{"formula": "oxygen vacancy occupied by one hydrogen atom in low-density amorphous InGaZnO4 (ρ = 4.75 g/cm³)", "case": "charge 0, H coordinated by 2 In (1.86 Å, 2.02 Å), nearest-neighbour O of H at 2.77 Å", "xc": "r2SCAN", "remark": "a learned potential made the glass", "Bader charge of H [e]": -0.46}